formula & symmetry & functional & lattice constant a [Å] & lattice constant c [Å] \\
\hline
tetragonal Mg2Sc2Pd intermetallic & I4/mmm & r²SCAN & 3.301 & 19.41 \\